Formula; Symmetry; Method; Result
BaPtIrO6; P312; r²SCAN shifted to the HSE06 gap; "no(589 nm) 4.04; n (E ∥ c, λ = 589 nm) 1.75"
SrBi3O4I3; I4mm; r²SCAN+rVV10 shifted to the HSE06 gap; "no(589 nm) 2.82; n (E ∥ c, λ = 589 nm) 2.68"
BaNdAgTe₂Se; Cmcm; r²SCAN+rVV10; "occupation n_4d per Ag atom 9.8; centre of gravity of the occupied Ag 4d states with respect to the top of the valence band -4.12 eV; occupation n_5p per Ba atom 6.0; centre of gravity of the occupied Ba 5p states with respect to the top of the valence band -13.23 eV; occupation n_5d per Nd atom 2.0; occupation n_5s per Te atom 1.8"
C17H11IN6; Cc; r²SCAN+SOC; "hole-band spin splitting 21 meV; valence-band spin-splitting strength αv 0.08 eV Å; spin splitting ΔCB 0.00 meV"
LaC₂BrO₆; C2/c; r2SCAN; enthalpy of formation -1.9 eV atom⁻¹
CaLa₂Ga₂; P4/mbm; r2SCAN; "single-crystal elastic constant C11 70.2 GPa; single-crystal elastic constant C12 27.1 GPa; single-crystal elastic constant C13 40.2 GPa; single-crystal elastic constant C33 61.3 GPa; single-crystal elastic constant C44 31.6 GPa; single-crystal elastic constant C66 35.3 GPa"
Sr₄Au₅Ge₂; P2/m; r2SCAN; "average volume of strontium atoms by Bader partitioning 19.2 Å³; average volume of gold atoms by Bader partitioning 31.1 Å³; average volume of germanium atoms by Bader partitioning 25.8 Å³"
Nb₂RuIr; P4/mmm; r2SCAN; "imaginary dielectric function ε2 (interband only) at 3 eV 26; imaginary dielectric function ε2 (interband only) at 5 eV 15"
AuNbS₃; P2₁/m; r²SCAN+rVV10; electron band mass 0.56 m₀
Ni(VO)₂(PO₄)₂·4H₂O; I4/m; r²SCAN+U; spontaneous magnetization 0.18 T
Ag₃TcBr₆Cl₂; C2/m; r²SCAN+rVV10; "N_4d(EF) of Ag in states/(eV·Ag atom) 0.65; N_4d(EF) of Tc in states/(eV·Tc atom) 0.24; N_4p(EF) of Br in states/(eV·Br atom) 0.33; N_3p(EF) of Cl in states/(eV·Cl atom) 0.73"
AgAlBr4; P-42c; r²SCAN+rVV10; electron band mass 0.35 m₀
Ca₃UP₄; P2/c; r2SCAN; "electron effective mass along a direction 5° from the reciprocal axis c* 8.2 m₀; effective electron mass at 5° to the a direction 9.2 m₀; me*[010] 13 m₀"
Tl₂ReF₆; P-3m1; r2SCAN; "Pugh's ratio B/G 3.00; longitudinal wave velocity 2.50 km s⁻¹; speed of sound (transverse waves) 1.20 km s⁻¹; mean sound speed 1.35 km s⁻¹; TD 157 K; minimum lattice thermal conductivity κ_min 0.42 W m-1 K-1"
LaPdSn2; P21/m; r2SCAN; single-crystal elastic constant C46 4.3 GPa
LiIn₂NpCl₆; C2/m; r²SCAN+rVV10; enthalpy of formation -1.8 eV atom⁻¹
Mg₂TaMoO₆; P2₁/m; r²SCAN+U; "density-of-states mass of conduction electrons 1.4 m₀; effective DOS Nc (T = 300 K) 4.1e+19 cm⁻³; spacing of the two lowest conduction bands in the spin channel of the CBM 0.18 eV; effective mass (holes) 4.8 m₀; valence band DOS mass 8.4 m₀; NV (300 K) 6.1e+20 cm⁻³"
TlCd₂NpO₆; R3; r2SCAN; enthalpy of formation -1.8 eV atom⁻¹
LiNi₂Si; Fm-3m; r2SCAN; "position of the reflectivity dip 390 nm; reflectivity at the dip wavelength 32 %"
C₉H₉N₅O₃; Cc; r²SCAN+rVV10; electron band mass 21.00 m₀
C₁₀H₆Br₄Cl₂CuN₂; C2/c; r²SCAN+rVV10 shifted to the HSE06 gap; "photon energy at which the direct absorption coefficient reaches 1 μm⁻¹ 2.95 eV; calculated blueshift of the absorption onset from the bandgap 0.02 eV; photon energy at which the direct absorption coefficient reaches 10 μm⁻¹ 4.06 eV; α_direct at λ = 589 nm 0.00 per μm; η_max of an ideal 0.5 μm thick solar cell (direct transitions only) 4.1 %"
Y₄CuS₃; Cmmm; r2SCAN; "spectral reflectance R(λ) at 450 nm 30 %; spectral reflectance R(λ) at 550 nm 42 %; spectral reflectance R(λ) at 633 nm 48 %; spectral reflectance R(λ) at 650 nm 48 %"
Cs2SnAsH; P21/m; HSE06; "calculated smallest direct band-gap energy Eg,dir 1.16 eV; calculated band gap with SOC 1.14 eV; calculated minimum direct band gap with spin-orbit coupling 1.14 eV"
La2Zn4Ge3Si; P-4m2; r2SCAN; "volume-normalised absorption cross-section of a small spherical particle in water over 400–700 nm 11 μm²/μm³; volume-normalised absorption cross-section of a small spherical particle in water over 700–1350 nm 4.2 μm²/μm³"
BaP; Pbca; r²SCAN+rVV10; "Pugh's ratio B/G 2.57; longitudinal wave velocity 3.69 km s⁻¹; speed of sound (transverse waves) 1.87 km s⁻¹; mean sound speed 2.10 km s⁻¹; TD 196 K; minimum lattice thermal conductivity κ_min 0.41 W m-1 K-1"
CsNaHg₂Br₆; R-3; r²SCAN+rVV10; ΔE(VB1–VB2) 0.00 eV
K₂ErSbTe₄; P2/m; r²SCAN+rVV10; "density-of-states mass of conduction electrons 0.32 m₀; effective DOS Nc (T = 300 K) 4.5e+18 cm⁻³; energy difference between the first and second conduction bands 0.65 eV; effective mass (holes) 0.92 m₀; valence band DOS mass 2.9 m₀; NV (300 K) 1.2e+20 cm⁻³"
LaTi₄(PO₄)₆; P1; r²SCAN+U shifted to the HSE06 gap; "refractive index (589 nm, 31° from c) 1.72; refractive index at 589 nm nearly normal to the ac plane 1.79; index of refraction at 589 nm along a principal axis tilted 6° from a 1.82"
MnCuAu₄; C2/m; r2SCAN; V/N 16 Å³ per atom
MgMnGa₂O₆; R3; r²SCAN+U; max. atomic-sphere spin moment ms 2.65 Bohr magnetons
Ti₄GeSbN₂; P-6m2; r2SCAN; electronic density of states at the Fermi level N(EF) 0.81 per eV per atom
Cs₃LiCr₂Cl₉; C2/m; HSE06; calculated electronic band gap 0.5 eV